Computed values

Crystal & Space group & Case & Method & Remark & Result \\
\hline
non-crystalline ZrF$_{4}$ & - & reaction Zr* + 4 F* + HNMe2(g) → Zr vacancy + ZrF3(NMe2)(g) + HF(g) at a top Zr atom (originally bonded to 6 F), 1.39 nm² supercell & RPBE//r2SCAN+rVV10 & r2SCAN+rVV10 missed its lab check on which materials etch; one site of one small amorphous model & overall reaction energy per atom removed 2.53 eV \\
aluminium nitride & - & $\mathrm{Si_{Al}}$-$\mathrm{Ga_{Al}}$ pair, global-minimum configuration found for each charge state & DD-r2SCAN & not checked against measurements & lowest of the three principal elastic dipole components, charge -1, Fermi level pinned to the VBM (positive = lattice dilation) 2.9 eV; middle of the three eigenvalues of the elastic dipole P, charge state q = -1, Fermi level pinned at the VBM, P > 0 for expansion 8.0 eV; largest principal value of the elastic dipole tensor in charge state -1 with the Fermi level at the VBM (positive for lattice expansion) 14.0 eV \\
cubic boron monoarsenide & F-43m & $\mathrm{H_{i}}$-$\mathrm{C_{As}}$ pair, charge -1, C3v symmetry, local vibrational mode: the highest of 7 found about its light atoms, mainly a stretch of B-H & r²SCAN & further local modes may be missing & mode kinetic energy fraction on the defect H 0.91; mode KE fraction on one B (1.21 Å from defect H) 0.09; angle of the mode eigenvector to a ⟨111⟩ axis at the defect's hydrogen atom 0 deg \\
formation of [Ce(C$_{6}$H$_{15}$NO$_{3}$)(H$_{2}$O)$_{5}$]³⁺ from [Ce(H$_{2}$O)$_{8}$]³⁺ and C$_{6}$H$_{15}$NO$_{3}$ in aqueous solution with release of 3 H$_{2}$O & - & ligand, in any protonation state: triethanolamine & PBE0-D3(BJ)/SMD//B3LYP-D4 with no outer waters & the same calculation in ωB97M-V/SMD missed its lab check; the method's mean absolute error on like measurements is 10.0 log units & log K for binding at 25 °C 6.6 \\
amorphous Ga-Zn-O with Ga:Zn = 2:1 & - & Zn atom (neighbours O at 1.86, 2.00, 2.09 and 2.29 Å; nearest metal Ga at 2.85 Å; 3.85 Å from the defect) at an O vacancy (charge +2; the missing O was bonded to 2 Ga and 2 Zn; nearest metals Ga at 2.1 Å, Ga at 2.3 Å, Zn at 2.4 Å, Zn at 2.7 Å and Ga at 3.6 Å) & HSE06 on r2SCAN geometries & such values missed their lab check; a learned potential made the glass; the sign means little, as η is near 1 & ⁶⁷Zn C_Q -36.6 MHz; η (EFG) 0.84 \\
amorphous In-Zn oxide (In:Zn = 1:2) & - & O atom (bonded to 2 In and 3 Zn; 3.96 Å from the defect) at an O vacancy (charge 0; the missing O was bonded to 2 In and 1 Zn; nearest metals Zn at 1.6 Å, In at 1.7 Å, In at 1.8 Å, In at 3.3 Å and Zn at 3.6 Å) & LAK on r2SCAN geometries & such values missed their lab check; a learned potential made the glass & ¹⁷O quadrupole coupling constant (C_Q) 1.98 MHz \\
clean Al(111) & - & ordered monolayer of the thiol C11H25NS (R-SH → RS* + ½ H2, R = 11-aminoundecyl), molecular coverage 4.84 nm⁻², 1 per periodic cell & optB88-vdW on rev-vdW-DF2 geometries & not checked against measurements; a thicker slab binds a little more weakly & average reaction energy per adsorbate (uncoated surface and gas as reference, negative = favourable) -2.55 eV \\
p(2×2) asymmetric-dimer phase of clean Si$_{0.5}$Ge$_{0.5}$(100) & - & Ti atom (in Cl3Ti; bonded to 3 Cl, and to 2 Ge and 2 Si of the surface) of reacted TiCl4 (split into Cl3Ti (on Ge and Si) and Cl (on Si)), adsorbate coverage of 0.82 per nm² & HSE06 ΔSCF on r2SCAN+rVV10 geometries & not checked against measurements; one random arrangement of the alloy; other products may be lower; less sure, as electrons probably drifted into a level that the hole pulls down; less sure for a transition metal in a compound & Ti 2p3/2 core-level shift with respect to Ti bound to 4 Cl atoms in gaseous TiCl$_{4}$ -4.44 eV \\
SiO$_{2}$ on (110)-oriented Si & - & added P atom (bonded to 3 O at 1.59 to 1.64 Å; 4.3 Å into the amorphous SiO2 from the interface) at a Si dangling bond (backed by three O) with P in place of the Si (charge 0; 4.3 Å into the amorphous SiO2 from the interface) in a stack & HSE06 ΔSCF & atoms' shifts narrowly missed their lab check; one small model of the interface & P 2p3/2 BE (vs. Si VBM, calibrated to one measured peak) 132.71 eV \\
amorphous SiO$_{2}$ slab bearing 4.1 OH per square nanometer of surface & - & band of the Si-O stretch of OH bonded to Si (the 2nd highest in wavenumber of 3 such; one mode per cell) at the reacting site after the step O-SiHCl2* + H2O → O-SiHCl(OH)* + HCl (earlier: SiHCl3 binds at O-H and loses Cl as HCl), 1.5 nm² surface cell & r2SCAN+rVV10 & one small patch, and a learned potential made the glass; the product may have lower forms & relative weight of the specified vibration in the band 77 % \\
the reaction Al(dmap)I2* → AlI2* + dmap* on Al/Cu-terminated η2-CuAl(001) (axes b < c < a) & - & dmap: 1-dimethylamino-2-propoxide & rev-vdW-DF2 & this method puts whole depositions too far uphill & reaction energy with each species adsorbed separately 0.37 eV \\
dissociation of Al(CH$_{3}$CH(CH$_{2}$)CH$_{3}$)(Me-amd)* into Al(Me-amd)* and CH$_{3}$CH(CH$_{2}$)CH$_{3}$* on Al/Ru-terminated RuAl(110) & - & Me-amd: N,N'-dimethylacetamidinate & RPBE//rev-vdW-DF2 & this method puts whole depositions too far uphill & reaction energy with each species adsorbed separately -0.49 eV \\
an extra O atom in amorphous Ru80P20 & - & in one cell, at the highest saddle of the easiest endless path, with nearby atoms Ru 1.95, Ru 2.00, Ru 2.03, Ru 2.06 Å away & r²SCAN & a learned potential made the glass & ω$_{im}$ of O in the fixed host, lowest of three modes 144 cm⁻¹; O vibrational frequency (host atoms fixed, middle of three modes) 419 cm⁻¹; highest of the three O vibrational frequencies with host atoms fixed 601 cm⁻¹ \\
monoclinic hafnium dioxide & - & $\mathrm{Ti_{Hf}}$-$\mathrm{N_{O}}$ pair, charge +2, spin 1/2, on the O site with 3 Hf at a mean 2.08 Å, about C1 symmetry, nucleus: N with 1 O at 1.37 Å, 1 Ti at 2.01 Å and 1 Hf at 2.34 Å, part of the defect and with the most spin & DD-PBE0 on HSE06 geometries & - & isotropic hyperfine parameter A$_{iso}$ of ¹⁴N 32.4 MHz; dipolar hyperfine coupling T of ¹⁴N (A∥ = A$_{iso}$ + 2T) 40.3 MHz; ¹⁴N NQCC -5.78 MHz; Voronoi spin population of the atom 0.785 electrons \\
the aqueous reaction SiH3(CH3) + H2O → SiH2(OH)(CH3) + H2 & - & undissociated molecules at 1 mol/L in pure water, no explicit solvent & ωB97M-V/C-PCM//B3LYP-D4 & checked against only a few measurements & free-energy change ΔG from reactants to products at 25 °C -73.0 kJ mol⁻¹ \\
oxygen vacancy with an added nitrogen atom near the interface of SiO$_{2}$ deposited on GaN(1-100) & - & d$_{int}$ = 0.7 Å (in a-SiO$_{2}$, from interface #1) & r²SCAN & one site in one model; includes a wider rearrangement of the stack; not checked against measurements & passivation energy ΔE$_{pass}$ w.r.t. molecular N$_{2}$ at E$_{F}$ − E$_{VBM}$ = E$_{g}$/2 in GaN (< 0 if exothermic) 0.20 eV; energy of passivation by NH$_{3}$ with release of 3/2 H$_{2}$ (exothermic if negative), Fermi level at mid-gap of GaN 1.19 eV \\
initially adsorbate-free TiN(100) slab with H added at an areal density of 22.4 nm⁻² & - & recoil ejection of NH3 from the surface, center-of-mass impulse on NH$_{3}$ along the outward normal, with its N atom 0.64 Å below the highest atom and 1 N-Ti bond to the substrate, cell area 0.71 nm², T = 0 K & r²SCAN & not checked against measurements & ΔE for removal of neutral NH$_{3}$ to infinity (all atoms frozen) 1.15 eV \\
rutile GeO2 & P42/mnm & interstitial Mn, in the growth that favours it most, with chemical potentials relative to the elements of -1.44 eV for Mn & r2SCAN with HSE06 band edges & a lower state may be missing; not checked against measurements & defect formation energy at the valence band maximum (q = +2) -0.85 eV; defect formation energy at the valence band maximum (q = +1) 1.99 eV \\
amorphous In-Ga-Zn-O (In:Ga:Zn = 2:1:3) & - & O atom (of a hydroxyl; neighbours In at 2.12 Å (which has 4 O), In at 2.32 Å (5 O), In at 2.60 Å (6 O); H at 0.973 Å; 0.97 Å from the defect) at interstitial H (charge +1; as a hydroxyl; nearest metals In at 2.5 Å, In at 2.7 Å, In at 2.8 Å, Zn at 2.9 Å and Zn at 3.1 Å) & LAK on r2SCAN geometries & such values missed their lab check; a learned potential made the glass & ¹⁷O quadrupole coupling constant (C_Q) -6.10 MHz; η (EFG) 0.67 \\
hydroxylated α-Al2O3(0001), with 15.3 bridging OH per nm² & - & band of the rock of CH2 bonded to two C (the lower in wavenumber of 2 such; one mode per cell) at the reacting site after the step Ru(chd)(CO)3 → Ru(chd)(CO)2* + CO (chd = 1,3-cyclohexadiene), 1.4 nm² cell & GGA-PBEsol & not checked against measurements; the product may have lower forms & integrated IR absorption intensity per cell, polarised along the surface normal 0.3 km/mol \\
m-zirconium oxide & - & point defect $\mathrm{Sn_{Zr}}$, total magnetic moment 1 μB for q = -1 and 0 μB for q = -2 & HSE06 & one charge is never the lowest (negative U); the host also self-traps holes; such values missed their lab check & luminescence band width at 0 K for capture of a hole by the defect with charge -2 0.58 eV \\
first transition state in the aqueous cleavage of the Si-O bond of Si(OH)3-OH by water (helped by NH4⁺) & - & 3 further explicit waters, etchant at 1 mol/L, associative path; at this point: Si-O forms and H transfer & B3LYP-D4/C-PCM & - & silicon–oxygen separation along the bond to the leaving group 1.688 Å; magnitude of the imaginary wavenumber 352 cm⁻¹; forming Si–O bond distance 1.875 Å; attack angle relative to the bond to the leaving group 85 deg \\
SiH$_{3}$CH$_{3}$(ads) → SiH$_{2}$CH$_{3}$(ads) + H(ads) on Si-terminated NiSi$_{2}$(111), PF$_{3}$-precovered at 1.7 nm⁻² & - & supercell area of 1.15 nm² & RPBE//rev-vdW-DF2 & the reactant is unbound in this method, so this means little & activation energy from the adsorbed reactant 1.10 eV \\
osmium & P6$_{3}$/mmc & point defect $\mathrm{Zn_{Os}}$ & RPBE on r2SCAN geometries & not checked against measurements & E$_{sol}$(Zn) vs. bulk Zn 1.19 eV \\
amorphous Ga-Zn oxide (Ga:Zn = 1:5) & - & O atom (bonded to 4 Zn; 3.74 Å from the defect) (the lower in coupling of 2 such) at an O vacancy (charge 0; the missing O was bonded to 4 Zn; nearest metals Zn at 1.5 Å, Zn at 1.5 Å, Zn at 1.9 Å, Zn at 2.4 Å and Zn at 3.4 Å) & LAK on r2SCAN geometries & such values missed their lab check; a learned potential made the glass & ¹⁷O quadrupole coupling constant (C_Q) -2.44 MHz \\
C54 TiSi$_{2}$ with Mn substituted on Si sites at the (113) twin boundary & - & 0.72 nm² of boundary area per solute atom, cell axes in order of increasing length a, b, c & RPBE & not checked against measurements & lowest segregation energy, referenced to a substitutional site in bulk TiSi$_{2}$ (negative values favour segregation) -2.04 eV \\
O penetration into Ti$_{5}$Si$_{3}$(0001) (Si/Ti termination) & - & weakest-bound of 5 O adatoms per supercell (10.4 atoms/nm²), from its preferred subsurface site in the top 2.15 Å to its preferred site 2.15 to 4.3 Å below the surface, others still adsorbed & BEEF-vdW on rescaled rev-vdW-DF2 geometries & not checked against measurements & E$_{a}$ (overall, without ZPE) 2.25 eV \\
dissociation of adsorbed N$_{2}$O into NO* and N* on Ru(0001) bearing 1.3 hexafluoroacetylacetonate per nm² & - & 1.59 nm² cell, hfac: hexafluoroacetylacetonate & r2SCAN+rVV10//rev-vdW-DF2 & the same calculation in rev-vdW-DF2 missed its lab check on clean surfaces' barriers; the clean surface's cell may differ in width & E$_{TS}$(covered) − E$_{TS}$(clean), both relative to the gas phase 0.09 eV \\
wurtzite GaN with Ca on 16.7% of the cation sites and Zr on 16.7% of the cation sites & - & (0001) film at +2% biaxial strain, one quasi-random Ga32Ca8Zr8N48 cell & r2SCAN+rVV10 & - & average Born effective charge of N perpendicular to the c axis -2.84 e; mean BEC of N along c -2.97 e \\
Pt monomer on Hf(0001) & - & - & GGA-PBEsol & the same calculation in r2SCAN+rVV10 missed its lab check on metal adatoms & ΔE$_{ads}$ from the free atom (negative = exothermic) -8.090 eV \\
4H-SiC & P63mc & vanadium (V, which isn't a vacancy) on Si's site next to interstitial C, in its lowest form at each charge & HSE06 & not checked against measurements & P$_{min}$ (q = 0), lowest principal value of the elastic dipole tensor P$_{ij}$ (P > 0 for expansion) 8.7 eV; median of the three elastic dipole tensor eigenvalues for the defect with charge 0 (positive when the crystal tends to expand) 16.1 eV; maximum eigenvalue of the elastic dipole tensor P$_{ij}$ for q = 0 (positive = expansive) 34.7 eV \\
amorphous In-Zn-O with In:Zn = 1:1 & - & O atom (neighbours In at 2.04 Å (which has 5 O), In at 2.12 Å (5 O), In at 2.27 Å (6 O); 3.03 Å from the defect) at an O vacancy (charge +2; the missing O was bonded to 4 In; nearest metals In at 2.6 Å, In at 2.7 Å, In at 2.7 Å, In at 2.8 Å and Zn at 3.4 Å), broadening width 1 eV, energies corrected to reproduce the experimental peak in ZnO & r2SCAN with half a core hole & such values missed their lab check; a learned potential made the glass; includes a lasting rearrangement of the glass & rising-edge energy at 0.25 Mb in the O K-edge absorption spectrum 530.83 eV; intensity-weighted mean energy of the O K-edge absorption (528–548 eV) 538.19 eV; O K-edge XAS peak position (1st of 3 peaks) 533.0 eV; position of the 2nd of 3 oxygen K-edge absorption peaks 535.1 eV; energy position of peak 3 of 3 in the O K-edge absorption spectrum 538.7 eV \\